La2AgIn2 (C2/m)
functional: r2SCAN meta-GGA
In 5s electron count per atom (filled states): 1.2
normalized first moment of the occupied In 5s projected density of states about EF: -5.41 eV
In 5p electron count per atom (filled states): 2.3
normalized first moment of the occupied In 5p projected density of states about EF: -1.49 eV

monoclinic AsGe2Sc6Se3 (C2/m, monoclinic)
functional: r2SCAN meta-GGA
As 4s electron count per atom (filled states): 1.6
normalized first moment of the occupied As 4s projected density of states about EF: -11.45 eV
As 4p electron count per atom (filled states): 4.1
normalized first moment of the occupied As 4p projected density of states about EF: -3.26 eV
Se 4p electron count per atom (filled states): 4.8
normalized first moment of the occupied Se 4p projected density of states about EF: -4.56 eV

orthorhombic ClNd3O8Si2 (Pnma, orthorhombic)
functional: r2SCAN meta-GGA
Nd 5d electron count per atom (filled states): 1.2
occupied Nd 5d band center relative to the valence band maximum: -2.78 eV
Si 3p electron count per atom (filled states): 0.9
occupied Si 3p band center relative to the valence band maximum: -3.75 eV
O 2p electron count per atom (filled states): 5.0
occupied O 2p band center relative to the valence band maximum: -2.16 eV

monoclinic Ga3IrLa2 (Cm, monoclinic)
functional: r2SCAN meta-GGA
Ga 4s electron count per atom (filled states): 1.1
normalized first moment of the occupied Ga 4s projected density of states about EF: -6.36 eV
Ga 4p electron count per atom (filled states): 2.0
normalized first moment of the occupied Ga 4p projected density of states about EF: -2.63 eV

monoclinic Se4TeTi (C2/m, monoclinic)
functional: r2SCAN+rVV10
Ti 3d electron count per atom (filled states): 2.6
occupied Ti 3d band center relative to the valence band maximum: -2.91 eV
Te 5s electron count per atom (filled states): 1.9
occupied Te 5s band center relative to the valence band maximum: -12.12 eV
Te 5p electron count per atom (filled states): 3.2
Se 4p electron count per atom (filled states): 4.5

tetragonal CrCuNi4 (P4/mmm, tetragonal)
functional: r2SCAN meta-GGA
Cr 3d electron count per atom (filled states): 5.1
normalized first moment of the occupied Cr 3d projected density of states about EF: -2.31 eV
Ni 3d electron count per atom (filled states): 8.8
normalized first moment of the occupied Ni 3d projected density of states about EF: -2.00 eV
Cu 3d electron count per atom (filled states): 9.7
normalized first moment of the occupied Cu 3d projected density of states about EF: -2.97 eV

SrCe3Ti4O12 (Pm)
functional: r2SCAN+U
Ce 5d electron count per atom (filled states): 1.2
occupied Ce 5d band center relative to the valence band maximum: -5.81 eV
Ce 4f electron count per atom (filled states): 1.2
occupied Ce 4f band center relative to the valence band maximum: -1.16 eV
Ti 3d electron count per atom (filled states): 2.1
occupied Ti 3d band center relative to the valence band maximum: -4.59 eV

monoclinic Au2KRb3Sb2 (Pm, monoclinic)
functional: r2SCAN+rVV10
Sb 5s electron count per atom (filled states): 1.7
occupied Sb 5s band center relative to the valence band maximum: -8.44 eV
Sb 5p electron count per atom (filled states): 4.4
occupied Sb 5p band center relative to the valence band maximum: -1.36 eV

monoclinic AgF8Hg2Rh (P2/m, monoclinic)
functional: r2SCAN+rVV10
F 2p electron count per atom (filled states): 5.6
occupied F 2p band center relative to the valence band maximum: -4.57 eV

triclinic silver lead diphosphate (P-1, triclinic)
functional: r2SCAN meta-GGA
P 3p electron count per atom (filled states): 1.1
occupied P 3p band center relative to the valence band maximum: -5.89 eV
O 2p electron count per atom (filled states): 5.0
occupied O 2p band center relative to the valence band maximum: -3.66 eV

hexagonal RhSnZr (P-62c, hexagonal)
functional: r2SCAN meta-GGA
Zr 4d electron count per atom (filled states): 2.9
normalized first moment of the occupied Zr 4d projected density of states about EF: -2.51 eV
Rh 4d electron count per atom (filled states): 8.4
normalized first moment of the occupied Rh 4d projected density of states about EF: -2.95 eV
Sn 5s electron count per atom (filled states): 1.3
normalized first moment of the occupied Sn 5s projected density of states about EF: -8.38 eV

RbPH2Cl8 (P-1)
functional: r2SCAN+rVV10
Rb 4p electron count per atom (filled states): 6.0
occupied Rb 4p band center relative to the valence band maximum: -8.77 eV
P 3p electron count per atom (filled states): 2.6
H 1s electron count per atom (filled states): 0.4
occupied H 1s band center relative to the valence band maximum: -5.24 eV
Cl 3p electron count per atom (filled states): 5.3